First-principles data

| Compound | Symmetry | Functional | Elastic Debye temperature [K] |
|---|---|---|---|
| K2TeBr4I2 | I4/m | DFT (PBEsol) | 115.8 |
| CaSn2Te3 | Immm | DFT (PBEsol) | 219.5 |
| Mg3CdZn2O6 | P3m1 | DFT (PBEsol) | 399.9 |
| RbScTe2 | P63/mmc | DFT-LDA | 213.4 |
| Cs2GeCl5I | I4mm | DFT (PBEsol) | 133.7 |
| TiNbWAl9 | Fmm2 | DFT (PBEsol) | 603.9 |
| YPdSi2 | R-3m | DFT (PBEsol) | 352.5 |
| Cd4Mg3Se2Te5 | R3m | DFT (PBEsol) | 175.0 |
| ordered W0.375Mo0.625 | C2 | DFT (PBEsol) | 426.4 |
| WMoRu5Cu | Amm2 | DFT (PBEsol) | 479.5 |
| Ga2Al2As3Sb | Fmm2 | GFN1-xTB (tight binding) | 254.8 |
| VPd2Ag | P4/mmm | DFT (PBEsol) | 344.9 |
| ordered Cd0.25Zn0.75Se0.25Te0.75 | R3m | DFT (PBEsol) | 213.5 |
| ordered Mg0.125Cd0.5Hg0.375S | P3m1 | DFT (PBEsol) | 198.8 |
| PtAuIn | Imma | HSE06 hybrid DFT | 230.9 |
| Cu3Sn4 | C2/m | r2SCAN meta-GGA | 230.2 |
| Y2C3N6 | C2/m | DFT (PBEsol) | 509.8 |
| ordered SrHg2Al0.5In0.5Si | C2 | DFT (PBEsol) | 199.9 |
| Rh2ZnAl | P4/mmm | HSE06 hybrid DFT | 471.6 |
| ordered MgS0.2Te0.8 | I-4m2 | r2SCAN meta-GGA | 216.7 |
| ordered ZnSe0.75Te0.25 | R3m | BEEF-vdW | 247.4 |
| ordered Na0.5Li0.5TaS2 | P-3m1 | DFT (PBEsol) | 391.9 |
| ordered Sc0.25Ga0.5Al0.25N | I-4 | DFT (PBEsol) | 580.7 |
| BeCuAuSiSe4 | I-4 | PET-OMAD-S (machine-learned potential) | 263.1 |